Simulation summary

La2CdAs4 in P-4m2 was studied in DFT (r2SCAN), where its average volume per atom equals 25.4 Å³ per atom.
Within DFT (r2SCAN), a neutral La interstitial in BaLa8Ir4 in P-1 (26-atom cell) is found to have a density of states within about 0.4 eV of the Fermi energy of 0.962 states/eV per atom.
Within HSEsol, stannite-type Cu$_{2}$CoGeS$_{4}$ (remark: not the ground state) is found to have a theoretical max. energy gap near E$_{F}$ of 1.278 eV, a theoretical highest occupied to lowest unoccupied eigenvalue gap of 1.278 eV and a maximum local spin moment of 2.503 Bohr magnetons.
The V$_{\mathrm{Mo}}^{×}$ defect in NbMo$_{2}$Pt in P4$_{2}$/mmc, No. 131 (32-atom cell) was studied in r2SCAN+SOC, where its density of states within about 0.4 eV of the Fermi energy equals 1.011 states/eV per atom.
Within DFT (PBEsol), the (100) facet of Ti$_{5}$MoCu$_{2}$ in I4/mmm, No. 139 (8.9 Å film) is found to have an E$_{surf}$ of 2.09 J/m².
The (101) facet of SrRhGa in P4/nmm, No. 129 (15.0 Å film) was studied in MVS, where its density of states within about 0.2 eV of the Fermi energy equals 0.446 states/eV per atom.
When ZnSnSb2 (I-42d) is measured, the band gap is 0.4 eV (chalcopyrite, 298 K). Within GAM, ZnSnSb2 in I-42d is found to have a theoretical bandgap energy of 0.00 eV.
Pb$_{5}$Sn$_{2}$Se$_{2}$Te$_{5}$ in Cm, No. 8 was studied in HLE17, where its theoretical max. energy gap near E$_{F}$ equals 1.044 eV and its theoretical highest occupied to lowest unoccupied eigenvalue gap equals 1.044 eV.
Li$_{3}$PO$_{4}$ in I$\bar{4}$2m, No. 121 was studied in PBEsol+D3(BJ) (remark: doubtful), where its directional harmonic mean hole mass ⟨1/m$_{h}$*⟩⁻¹ equals 6.473 m_e.
Within r2SCAN+D3(BJ), the (11$\bar{2}$0) facet of YAlCO in P6$_{3}$mc, No. 186 (5.1 Å film) is found to have a theoretical minimum vertical band gap of 0.899 eV.
Within hybrid DFT (HSE06), the (100) facet of SrZnGa in Imm2, No. 44 (9.2 Å film) is found to have a theoretical bandgap energy of 0.00 eV.
La$_{2}$RhNi$_{3}$Si$_{4}$ in P$\bar{4}$m2, No. 115 was studied in hybrid DFT (HSE06), where its density of states within about 0.4 eV of the Fermi energy equals 0.433 states/eV per atom.
The (010) facet of HfTi$_{2}$VO$_{8}$ in Immm, No. 71 (9.8 Å film) was studied in hybrid DFT (HSE06), where its maximum local spin moment equals 1.604 Bohr magnetons.
The Ti$_{\mathrm{Hf}}$ defect in HfNi$_{2}$Si$_{2}$ in P4/nmm, No. 129 (1 in 8) was studied in r2SCAN+SOC, where its energy of substitution equals 0.64 eV.
A neutral O interstitial in Ti2Mo6CN3 in C2 (36-atom cell) was studied in DFT (r2SCAN), where its density of states within about 0.4 eV of the Fermi energy equals 0.450 states/eV per atom.
Within PBEsol+DMFT, Pt$_{3}$Ni$_{5}$ in Cmmm, No. 65 is found to have a long-time d-shell moment in the paramagnet (maximum over sites) of 0.350 Bohr magnetons and a largest instantaneous d-shell magnetic moment of 1.067 Bohr magnetons.
Within optB88-vdW, the Y$_{\mathrm{La}}$ defect in LaGa$_{2}$ in Cmmm, No. 65 (under -2.4% of biaxial strain in the (11-20) plane, 25% Y) is found to have a density of states within about 0.4 eV of the Fermi energy of 0.513 states/eV per atom.
Within DFT (PBEsol), the Al$_{\mathrm{Si}}$ defect in Cr$_{5}$BSi$_{3}$ in P6$_{3}$/mcm, No. 193 (1 in 12) (remark: doubtful) is found to have a net spin magnetic moment per cell of 8.82 Bohr magnetons.
Within DFT (PBEsol), the (100) facet of MnPt$_{2}$Cu$_{6}$ in C2/m, No. 12 (10.5 Å film) (remark: not the ground state) is found to have a density of states within about 0.2 eV of the Fermi energy of 0.466 states/eV per atom, an electron spin polarization in an energy window around E$_{F}$ of -6.15 % and a maximum local spin moment of 3.472 Bohr magnetons.
The B$_{\mathrm{C}}$ defect (site 3 of 5) in Nb$_{2}$Si$_{3}$C$_{5}$ in P3m1, No. 156 (1 in 20) was studied in r2SCAN+rVV10, where its energy of substitution equals 0.99 eV.
Within hybrid DFT (HSE06), SrRuGe$_{3}$ in P6$_{3}$/mmc, No. 194 (remark: doubtful: the average over energy may be far from the value at the Fermi level itself, and can even change the other way) is found to have a density of states within about 0.4 eV of the Fermi energy of 0.235 states/eV per atom.
The (010) facet of ordered Sc$_{0.6}$Ga$_{0.4}$N in Immm, No. 71 (6.7 Å film) was studied in hybrid DFT (HSE06), where its EA equals 2.58 eV.
Within MACE-MPA-0 (machine-learned potential), MnCo$_{3}$Fe$_{6}$Ni$_{6}$ in I4mm, No. 107 is found to have a heat of formation of 0.01 eV/atom.
The V$_{\mathrm{Ir}}^{×}$ defect in SrIrGe$_{3}$ in I4mm, No. 107 (25-atom cell, from the pure elements) was studied in DFT (PBEsol), where its formation enthalpy equals 2.11 eV.